InRhBr6 in C2
functional: HSE06+D3
remark: doubtful
harmonic mean of the directional hole effective masses: 2.109 m_0

Hf5Si3 in P63/mcm, no. 193, Ni_Si defect, 1 out of 12
functional: HSE
remark: doubtful: it includes the strain energy of another functional's geometry
ΔE_sub: 1.8 eV

Mg4IrPtAl2 in P-6m2, no. 187, Pd_Pt defect, 1 out of 4
functional: OFR2
density of states within about 0.4 eV of the Fermi energy: 0.458 states/eV per atom

SiTe2 in P21/c, sheet, 1 layer
functional: rVV10
ionization energy: 5.1 eV

CaCu3Si2Ge2O12 in C2/m
functional: GAM
largest on-site spin moment: 0.545 μ_B
alloy formation enthalpy from the Im-3 parent compounds CaCu3Ge4O12 and CaCu3Si4O12: 7.957 meV per atom

PtPdNi2(11-20) slab in R-3m, no. 166, film 5.3 angstroms in thickness
functional: MACE-MPA-0 (machine-learned potential)
surface energy σ: 1.9 J/m2

AgIn3As2Te2 in P-4m2, no. 115, Ga_In defect (next to 2 As and 2 Te), 1 out of 12
functional: r²SCAN
ΔE_sub: 0.1 eV

Ba2SrCaTi4O12 in I4mm, no. 107
functional: SevenNet-0 (machine-learned potential)
remark: doubtful: the cell and its end members may not have kept one structure
alloy formation enthalpy from the P4mm parent compounds BaSrTi2O6 and BaCaTi2O6: 0.001 meV per atom

CePt2RhB in P4/mmm, no. 123
functional: v2-sregTM
remark: doubtful: the average over energy may be far from the value at the Fermi level itself, and can even change the other way
density of states within about 0.4 eV of the Fermi energy: 1.218 states/eV per atom

K2SrCd2O4 in C2/m, (010) surface, 7.4 Å film
functional: HSE
ionization energy: 4.7 eV

KZnB3O6 in P-1, no. 2, Bi_Zn defect, 1 out of 4
functional: GGA-PBEsol
ΔE_sub: 2.6 eV

CaMgS2(001) slab in Cmcm, no. 63, film 8.2 angstroms in thickness
functional: GGA-PBEsol
E_vac − E_CBM: 2.1 eV

Ca6PtO8 in Fm-3m, neutral Li interstitial, 30-atom cell
functional: HSE03
remark: doubtful
calculated largest energy gap near the Fermi level: 1.651 eV

MoVS3Te in P3m1, no. 156, I_Te defect (next to 3 Mo), 25% I-doped
functional: PBEsol+DMFT
maximum long-time d-shell magnetic moment in the paramagnetic phase: 0.765 μ_B
largest unscreened (instantaneous) d-shell local moment: 1.970 μ_B

BaCuGa2(001) slab in Cmcm, no. 63, film 3.5 angstroms in thickness
functional: GGA-PBEsol
density of states within about 0.2 eV of the Fermi energy: 0.908 states/eV per atom

TiV2Mo(110) slab in Fm-3m, no. 225, film 6.5 angstroms in thickness
functional: HSEsol
density of states within about 0.2 eV of the Fermi energy: 1.003 states/eV per atom

A15 Nb3Pt, Cu_Pt defect, 1 out of 8
functional: r²SCAN
ΔE_sub: 1.9 eV

Hf2O in Pnnm, no. 58, Se_O defect, 1 out of 8
functional: MACE-MPA-0 (machine-learned potential)
ΔE_sub: 5.0 eV

wolframite-type gallium niobate(010) slab, film 5.6 angstroms in thickness
functional: EV93
remark: doubtful: the cells may differ in a second way, such as a distortion that only some of them made, so their differences needn't come from the stated change
calculated energy band gap: 3.8 eV

Ga2AlN2As in Imm2, no. 44
functional: MACE-MPA-0 (machine-learned potential)
remark: doubtful: it relaxed to a cell whose proportions differ from the given one's by over 8%; without LO-TO splitting
highest-frequency Γ mode without LO–TO splitting: 536 cm⁻¹

Hf3TiIn in Cmcm, no. 63
functional: r²SCAN
density of states within about 0.4 eV of the Fermi energy: 0.923 states/eV per atom

Mg2HfZrRh4 in P4/mmm, no. 123, neutral V_Mg defect (site 1 of 2), 32-atom simulation cell
functional: HSE
density of states within about 0.4 eV of the Fermi energy: 0.215 states/eV per atom

CaAg2GaS4(100) slab in I-42m, no. 121, film 6.8 angstroms in thickness
functional: HISS
density of states within about 0.2 eV of the Fermi energy: 0.402 states/eV per atom

Sc3RuGa2Al3 in P31m, no. 157, neutral V_Al defect, 27-atom simulation cell
functional: r²SCAN
mean radial shift ⟨Δr⟩ of the defect's first neighbours (negative if inward): -0.040 Å
max. displacement of host atoms: 0.102 Å